Computed values

According to optB88-vdW//rev-vdW-DF2, RhCl on Rh(111) (remark: the same calculation in rev-vdW-DF2 missed its lab check) has a formation energy referenced to solid Rh and gas-phase HCl and H₂ of 0.12 eV. According to HSE06, interstitial O in amorphous In-Zn oxide (In:Zn = 1:1) (at a site where it rests at charge 0 as a peroxide ion, with O bonded to Zn at 2.04 Å, In at 2.21 Å, Zn at 2.27 Å, and O bonded to Zn at 2.07 Å, In at 2.17 Å, Zn at 2.28 Å, Fermi level at the conduction band minimum, against ½O2) (remark: a learned potential made the glass; not checked against measurements, and a related check on crystals missed; a single hole may be bound too weakly; one site in one model) has an E_form, charge state -1 of 0.37 eV.